DFT results

formula, space group, case, functional, result
Ti2CN, "R-3m, rhombohedral", "(11-20) face, film thickness 7.5 Å", DFT-LDA, average nearest-neighbour interatomic distance 2.029 Å; vertical distance between the film's topmost and bottommost nuclei 6.016 Å; minimum interatomic distance 1.971 Å
rock salt vanadium carbide, -, "(001) face, film thickness 16.5 Å", GGA-PBEsol, average nearest-neighbour interatomic distance 2.022 Å; vertical distance between the film's topmost and bottommost nuclei 14.56 Å; minimum interatomic distance 1.923 Å
Sc2Pt3Si2, Pbam, "(010) surface, 8.7 Å film", GGA-PBE, average nearest-neighbour interatomic distance 2.553 Å; vertical distance between the film's topmost and bottommost nuclei 7.198 Å; minimum interatomic distance 2.403 Å
WMo2C3, P-6m2, "(11-20) surface, 8.6 Å film", DFT-LDA, average nearest-neighbour interatomic distance 2.106 Å; vertical distance between the film's topmost and bottommost nuclei 7.021 Å; minimum interatomic distance 2.012 Å
ordered In0.5Al0.5N, "Pna21, orthorhombic", "(100) face, film thickness 11.5 Å", GGA-PBE, average nearest-neighbour interatomic distance 1.923 Å; vertical distance between the film's topmost and bottommost nuclei 9.741 Å; minimum interatomic distance 1.773 Å
WMo4, Fmmm, "(010) surface, 6.7 Å film", GGA-PBEsol, average nearest-neighbour interatomic distance 2.654 Å; vertical distance between the film's topmost and bottommost nuclei 4.300 Å; minimum interatomic distance 2.648 Å
TaW, -, "(010) slab, parent-cubic {110} orientation, thickness of about 9 Å, with replacement of the outermost tantalum by niobium", GGA-PBEsol, average nearest-neighbour interatomic distance 2.717 Å; thickness excluding van der Waals radii 6.907 Å; d_NN between a substituted site and the rest of the film 2.772 Å
chalcopyrite copper gallium diselenide, -, "(110) face, film thickness 4.0 Å", GGA-PBE, average nearest-neighbour interatomic distance 2.373 Å; vertical distance between the film's topmost and bottommost nuclei 2.845 Å; minimum interatomic distance 2.350 Å
Co2AgCu, "P4mm, tetragonal", "(110) face, film thickness 3.8 Å", GGA-PBE, average nearest-neighbour interatomic distance 2.429 Å; vertical distance between the film's topmost and bottommost nuclei 2.149 Å; minimum interatomic distance 2.245 Å
NaCl-type silver chloride, -, "(001) face, film thickness 5.4 Å", GGA-PBEsol, average nearest-neighbour interatomic distance 2.660 Å; vertical distance between the film's topmost and bottommost nuclei 3.005 Å; minimum interatomic distance 2.660 Å
CuGaSSe, "Cc, monoclinic", "(010) face, film thickness 7.7 Å", GGA-PBEsol, average nearest-neighbour interatomic distance 2.265 Å; vertical distance between the film's topmost and bottommost nuclei 6.377 Å; minimum interatomic distance 2.181 Å
PtCuAl4, "I422, tetragonal", "(100) face, film thickness 12.3 Å", GGA-PBE, average nearest-neighbour interatomic distance 2.537 Å; vertical distance between the film's topmost and bottommost nuclei 10.80 Å; minimum interatomic distance 2.483 Å
lithium aluminum disulfide, "R3m, rhombohedral", "(11-20) face, film thickness 7.6 Å", GGA-PBE, average nearest-neighbour interatomic distance 2.231 Å; vertical distance between the film's topmost and bottommost nuclei 6.594 Å; minimum interatomic distance 2.116 Å
SnCd2F6, "I4/mmm, tetragonal", "(100) face, film thickness 4.0 Å", GGA-PBE, average nearest-neighbour interatomic distance 2.217 Å; vertical distance between the film's topmost and bottommost nuclei 3.472 Å; minimum interatomic distance 2.199 Å
orthorhombic lanthanum tantalate, -, "(010) face, film thickness 22.0 Å", GGA-PBEsol, average nearest-neighbour interatomic distance 2.021 Å; vertical distance between the film's topmost and bottommost nuclei 20.33 Å; minimum interatomic distance 1.874 Å
VSi3C4, "P3m1, trigonal", "(11-20) face, film thickness 4.7 Å", GGA-PBE, average nearest-neighbour interatomic distance 1.832 Å; vertical distance between the film's topmost and bottommost nuclei 3.230 Å; minimum interatomic distance 1.780 Å